First-principles data

Formula & Symmetry & Functional & Cell volume per atom [A^3/atom] \\
\hline
LaTi3Bi4 & Fmmm & r2SCAN+rVV10 & 24.3 \\
InAlO3 & No. 62 & HSE06 & 11.8 \\
TlY2BiO7 & No. 14 & r2SCAN & 14.0 \\
Pt2GaO6 & No. 136 & r2SCAN & 10.5 \\
Ca3MgCdO5 & No. 107 & r2SCAN & 12.8 \\
Y2GaIrW2O12 & Pc & r2SCAN & 11.6 \\
NiHfTiO5 & Pnma & r2SCAN+U & 12.2 \\
La(OH)2F & No. 11 & r2SCAN & 11.5 \\